Task: estimate the PET-OMat-S (machine-learned potential) result for YFeAl<sub>2</sub> (space group Cmcm, orthorhombic).
Answer: lowest optical-branch frequency at the BZ center (negative for an imaginary mode) 107.0 cm-1

Q: What does DFT (PBEsol) give for Zn5TeSe4 (space group Immm)?
A: The lowest optical-branch frequency at the BZ center (negative for an imaginary mode) is -46.68 cm-1.

Task: estimate the DFT (PBEsol) result for ordered Cd<sub>0.4</sub>Zn<sub>0.6</sub>S<sub>0.8</sub>Se<sub>0.2</sub> (space group I-4m2, tetragonal).
Answer: lowest optical-branch frequency at the BZ center (negative for an imaginary mode) 34.51 cm-1

Task: estimate the r2SCAN meta-GGA result for VRuPtAu (space group Pmmm, orthorhombic) (remark: doubtful).
Answer: lowest optical-branch frequency at the BZ center (negative for an imaginary mode) 92.63 cm-1

Task: estimate the DFT (PBEsol) result for Cd3ZnSe3Te (space group Cm) (+1.5% uniaxial strain along [100]).
Answer: lowest optical-branch frequency at the BZ center (negative for an imaginary mode) 29.19 cm-1

Task: estimate the DFT (PBEsol) result for Sn2S3Se (space group Ima2) (-3% biaxial strain in the (001) plane).
Answer: lowest optical-branch frequency at the BZ center (negative for an imaginary mode) 49.18 cm-1, directionally averaged lattice thermal conductivity κ<sub>L</sub> at 300 K 5.149 W/(m·K) and lattice thermal conductivity (κ<sub>xx</sub> + κ<sub>yy</sub> + κ<sub>zz</sub>)/3 at 300 K with one isotope per element 5.223 W/(m·K)

Q: What does PET-OMAD-S (machine-learned potential) give for In<sub>2</sub>GaBBi<sub>2</sub>Sb<sub>2</sub> (space group Pmm2, orthorhombic)?
A: The lowest optical-branch frequency at the BZ center (negative for an imaginary mode) is 30.78 cm-1.

Task: estimate the r2SCAN meta-GGA result for Ti<sub>3</sub>Pd<sub>5</sub> (space group P4/mmm, tetragonal) (+1.5% biaxial strain in the (001) plane).
Answer: lowest optical-branch frequency at the BZ center (negative for an imaginary mode) 57.83 cm-1

Q: What does DFT (PBEsol) give for Y3LuB4 (space group Cm) (+0.8% biaxial strain in the (001) plane)?
A: The lowest optical-branch frequency at the BZ center (negative for an imaginary mode) is 115.9 cm-1.

Task: estimate the PET-MAD-S 1.6+D3(BJ) (machine-learned potential) result for TlGaSSe (space group P6<sub>3</sub>mc, hexagonal).
Answer: lowest optical-branch frequency at the BZ center (negative for an imaginary mode) 18.06 cm-1

Task: estimate the DFT (PBEsol) result for Cd<sub>3</sub>HgZn<sub>2</sub>Te<sub>6</sub> (space group P3m1, trigonal).
Answer: lowest optical-branch frequency at the BZ center (negative for an imaginary mode) 18.02 cm-1, directionally averaged lattice thermal conductivity κ<sub>L</sub> at 300 K 2.410 W/(m·K), κ<sub>L</sub> perpendicular to c at 300 K 2.710 W/(m·K) and lattice thermal conductivity (κ<sub>xx</sub> + κ<sub>yy</sub> + κ<sub>zz</sub>)/3 at 300 K with one isotope per element 2.437 W/(m·K)

Task: estimate the DFT (PBEsol) result for Mn2Ge (space group P63/mmc) (+0.5% biaxial strain in the (0001) plane).
Answer: lowest optical-branch frequency at the BZ center (negative for an imaginary mode) -28.09 cm-1

Q: What does r2SCAN meta-GGA give for In2NP (space group P3m1) (at 0.5 GPa)?
A: The lowest optical-branch frequency at the BZ center (negative for an imaginary mode) is 32.10 cm-1.

Task: estimate the HISS result for Sr<sub>3</sub>VBiO<sub>8</sub> (space group R3m, rhombohedral).
Answer: lowest optical-branch frequency at the BZ center (negative for an imaginary mode) -170.6 cm-1

Task: estimate the DFT (PBEsol) result for MnZn<sub>5</sub> (space group Cmmm, orthorhombic).
Answer: lowest optical-branch frequency at the BZ center (negative for an imaginary mode) 118.2 cm-1

Task: estimate the HSE06 hybrid DFT result for YFeSi (space group P4/nmm).
Answer: lowest optical-branch frequency at the BZ center (negative for an imaginary mode) 145.5 cm-1